First-principles data

Crystal	Space group	Functional	Formation energy [eV per atom]
triclinic ScMnCdHoO6	P-1	r2SCAN+U	-2.83